rev-vdW-DF2 predicts that CH3N(CH)CH on the (111) surface of iridium has a closest C(ads)–Ir(surf) contact of 1.94 angstrom, an intramolecular C–H bond length of the adsorbed species of 1.10 angstrom and a maximum C-N bond length within the adsorbate of 1.46 angstrom.